chalcopyrite CdSnP2 (space group I-42d); r2SCAN meta-GGA; hole effective mass in the heaviest direction: 0.46 m_0; splitting between the top two valence bands at the VBM: 0.12 eV; closest approach in energy of the top valence band to the next lower band around the VBM: 0.05 eV; splitting between the spin-up and spin-down valence band maxima: 0.00 eV